First-principles data

[SCAN] trigonal PbSi5C6 in P3m1, No. 156, neutral oxygen interstitial, 36-atom cell, from the pure elements (remark: doubtful: it includes the strain energy of another functional's geometry): energy of formation = -0.13 eV
[PBEsol] tetragonal CaPbMo2O8 in I-4, No. 82, neutral antisite calcium on the molybdenum sublattice (site 2 of 2), 24-atom cell, from the pure elements: energy of formation = 4.47 eV
[MACE-MPA-0 (machine-learned potential)] rhombohedral ScZnInO4 in R3m, No. 160, neutral zinc vacancy defect, 28-atom cell, from the pure elements: energy of formation = 4.73 eV
[PBEsol] α-WO3 in P4/nmm, No. 129, neutral oxygen vacancy defect (next to 2 W), 32-atom cell, O-rich: energy of formation = 3.66 eV
[LDA] PtNi2Cu2Al5 in P3m1, neutral Al-on-Cu antisite (next to 7 Al, 3 Cu and 1 Pt), 30-atom cell, from the pure elements: energy of formation = -0.24 eV
[PBEsol] tetragonal ordered Si0.5Ge0.25Sn0.25 in P-4m2, No. 115, neutral lithium interstitial, 32-atom cell, from the pure elements: energy of formation = 0.03 eV
[PBEsol] rhombohedral TiHfCN in R3m, No. 160, neutral carbon vacancy defect, 28-atom cell, from the pure elements: energy of formation = 1.31 eV
[WC] cubic Li2CdPd in Fm-3m, No. 225, neutral lithium vacancy defect, 32-atom cell, from the pure elements (remark: doubtful: it includes the strain energy of another functional's geometry): energy of formation = 1.13 eV
[SevenNet-l3i5 (machine-learned potential)] ZnIn2Te4 in I-4, neutral In vacancy (site 2 of 2), 35-atom cell, from the pure elements: energy of formation = 1.74 eV
[LDA] orthorhombic Ta2TiMoS8 in Pmm2, No. 25, neutral antisite molybdenum on the tantalum sublattice (site 2 of 2), 24-atom cell, from the pure elements (remark: doubtful: it includes the strain energy of another functional's geometry): energy of formation = 0.55 eV
[PBE] tetragonal LaScNb2O8 in I-4, No. 82, neutral oxygen vacancy defect (site 2 of 2), 24-atom cell, from the pure elements: energy of formation = 5.43 eV
[PBEsol] NbWAl6 in P4/mmm, neutral Al vacancy (next to 8 Al, 2 Nb and 2 W), 32-atom cell, from the pure elements: energy of formation = 1.28 eV
[vdW-DF-cx] C15 ZrMo2 in Fd-3m, neutral Mo vacancy, 24-atom cell, Mo-rich (remark: doubtful: it includes the strain energy of another functional's geometry): energy of formation = 3.69 eV
[PBEsol] antiferroelectric orthorhombic PbHfO3, neutral lead vacancy defect (8-fold site), 40-atom cell, from the pure elements: energy of formation = 4.25 eV
[MACE-MPA-0 (machine-learned potential)] HfMoC in Pnma, neutral Hf vacancy, 24-atom cell, from the pure elements: energy of formation = 3.80 eV
[PBE+D3(BJ)] trigonal TaMoSSe3 in P3m1, No. 156, neutral molybdenum vacancy defect, 24-atom cell, from the pure elements: energy of formation = 5.23 eV
[LDA] orthorhombic ordered Zr0.5Ti0.5O2 in Pmc2_1, No. 26, neutral oxygen vacancy defect (next to 2 Ti and 1 Zr), 24-atom cell, from the pure elements (remark: doubtful: it includes the strain energy of another functional's geometry): energy of formation = 5.93 eV
[PET-MAD-S 1.6 (machine-learned potential)] Ge3Si3N8 in R-3m, neutral Ge vacancy (4-fold site), 28-atom cell, from the pure elements: energy of formation = 8.70 eV
[PBE+D3(BJ)] orthorhombic PbSnO3 in Cmcm, No. 63, neutral antisite lead on the tin sublattice, 30-atom cell, from the pure elements: energy of formation = 2.42 eV
[PET-OMat-S+D3(BJ) (machine-learned potential)] trigonal MgZn5S3Se3 in P3m1, No. 156, neutral selenium vacancy defect (site 3 of 3), 36-atom cell, from the pure elements: energy of formation = 3.50 eV
[revTPSS] TaNbN2 in Pm, neutral Ta vacancy (site 3 of 3), 24-atom cell, from the pure elements (remark: doubtful: it includes the strain energy of another functional's geometry): energy of formation = 4.73 eV
[r2SCAN] hexagonal GeO2, neutral germanium vacancy defect, 27-atom cell, Ge-rich (remark: doubtful: it includes the strain energy of another functional's geometry): energy of formation = 12.19 eV
[PBEsol] rhombohedral Sr2BN2Br in R-3m, No. 166, neutral strontium vacancy defect, 24-atom cell, from the pure elements: energy of formation = 6.62 eV
[SevenNet-0 (machine-learned potential)] anti-rutile Ti2N, neutral nitrogen self-interstitial, 24-atom cell, Ti-rich: energy of formation = 2.37 eV
[SevenNet-0 (machine-learned potential)] trigonal NbSi2 in P3_212, No. 153, neutral hydrogen interstitial, 27-atom cell, Nb-rich: energy of formation = 1.06 eV
[r2SCAN] monoclinic Ti7NbN8 in C2/m, No. 12, neutral nitrogen vacancy defect (site 3 of 4), 32-atom cell, from the pure elements (remark: doubtful: it includes the strain energy of another functional's geometry): energy of formation = 2.74 eV
[r2SCAN] NbMoS4 in P-3m1, neutral S-on-Mo antisite, 36-atom cell, from the pure elements (remark: doubtful: it includes the strain energy of another functional's geometry): energy of formation = 6.67 eV
[PBE] tetragonal ZrSiS in P4/nmm, No. 129, neutral silicon vacancy defect, under -2.4% of biaxial strain in the (001) plane, 24-atom cell, from the pure elements (remark: doubtful: it includes the strain energy of another functional's geometry): energy of formation = 1.82 eV
[PBEsol+D3(BJ)] monoclinic Ga2Al2GeO8 in C2/m, No. 12, neutral germanium self-interstitial, 26-atom cell, from the pure elements (remark: doubtful: it includes the strain energy of another functional's geometry): energy of formation = 4.35 eV
[PBEsol] monoclinic ordered GeS0.5Te0.5 in Pm, No. 6, neutral antisite germanium on the sulfur sublattice, 32-atom cell, from the pure elements (remark: doubtful): energy of formation = 1.32 eV
[PET-OMat-S (machine-learned potential)] TaNb2Ru9 in P4/mmm, neutral Ru vacancy (site 3 of 4), 24-atom cell, from the pure elements: energy of formation = 2.16 eV
[PBEsol] Y3Au4 in R-3, neutral N interstitial, 28-atom cell, Au-rich: energy of formation = -0.48 eV